Relaxed structures from a DFT study of gaseous MoCl(NCMe); name: (acetonitrile)chloromolybdenum

They can include metastable forms and fragments. An ion may have rearranged or come apart. Learned potentials proposed many of the starting structures.

The anion of MoCl(NCMe) (2 C, 1 Cl, 3 H, 1 Mo and 1 N atoms, charge -1, quintet), relaxed in ωB97X-D3(BJ):
8
pbc="F F F"
Mo -1.256 0.06 1.623
Cl -2.209 -0.413 3.832
C 0.965 -0.125 -1.094
C -0.144 0.17 -0.125
N -1.123 0.94 -0.245
H 0.992 -1.196 -1.319
H 1.931 0.128 -0.645
H 0.844 0.437 -2.028
